O1 Rb6 Te2 (space group Fm-3m, #225); DD-r2SCANH; computed minimum direct band gap 3.082 eV
Al2 As2 In1 P1 (space group P3m1, #156); GW (G0W0@HSE06); computed minimum direct band gap 2.113 eV